Calculated properties

Ni in an interstitial position neighboring a substitutional Al dopant in elemental silicon (charge 0, spin 1/2, about Cs symmetry, nucleus: Si with 4 Si at 2.34 to 2.45 Å and 1 Ni at 2.38 Å, 2.38 Å from the atom with the most spin, mean of 2 alike) was studied in PBEsol on HSE06 geometries (remark: the isotropic part lacks core polarization), where its isotropic hyperfine constant a(²⁹Si) equals 5.11 MHz and its ²⁹Si anisotropic hyperfine parameter b (with A∥ = a + 2b) equals 0.93 MHz.
Cr on Si's site in 4H-SiC (space group P63mc) (4H polytype, charge -2, spin 2, on the quasi-cubic site of Si, about C3v symmetry, nucleus: Si with 4 C at 1.83 to 1.92 Å, 3.09 Å from the atom with the most spin, mean of 3 alike) was studied in HSE06 (remark: the isotropic part lacks core polarization), where its isotropic hyperfine constant a(²⁹Si) equals -9.48 MHz and its ²⁹Si anisotropic hyperfine parameter b (with A∥ = a + 2b) equals -0.43 MHz.